Formula & Case & Theory & Remark & Binding energy (positive if bound) relative to interstitial H 6.3 Å into the amorphous In3GaZn2O8 (Fermi level at the VBM of amorphous In3GaZn2O8) [eV] & Binding energy (positive if bound) relative to interstitial H 6.3 Å into the amorphous In3GaZn2O8 (Fermi level at mid-gap of amorphous In3GaZn2O8) [eV] & Binding energy (positive if bound) relative to interstitial H 6.3 Å into the amorphous In3GaZn2O8 (Fermi level at the CBM of amorphous In3GaZn2O8) [eV] \\
\hline
W on In's site with added H near the interface of amorphous HfO2 on amorphous In3GaZn2O8 & 6.6 Å into the amorphous In3GaZn2O8 from interface 1 & r²SCAN & one site in one model; not checked against measurements & -0.10 & -0.10 & -0.10 \\